{"formula": "bare, unpassivated (110) RuAl", "case": "surface Ru atom (bonded to 6 Al and 4 Ru, and to C of the adsorbate; 0.1 Å above the adsorbate-free surface's top heavy atom; one of 2 alike) beside reacted HfCp(NMe2)3 (split into C11H22HfN3 (on Al and Ru) and H (on Ru)), coverage 1.00 per nm²", "xc": "RPBE ΔSCF on r2SCAN+rVV10 geometries", "remark": "its lab check passed, but had no case like this; other products may be lower", "Ru 3d5/2 core-level shift with respect to the substrate line [eV]": -0.07}
{"formula": "clean (0001) surface of ruthenium", "case": "Ru atom (in C8H10ORu; bonded to 7 C, and to 3 Ru of the surface) of reacted RuCpEt(CO)2 (split into C8H10ORu (on Ru) and CO (on Ru)), coverage 0.99 per nm²", "xc": "RPBE ΔSCF on r2SCAN+rVV10 geometries", "remark": "not checked against measurements; other products may be lower; less sure for a transition metal in a compound", "core-level Ru 3d5/2 binding-energy shift (relative to Ru bonded to 8 C in gaseous RuCpEt(CO)2, after adding the adsorbate-free surface's work function) [eV]": -1.89}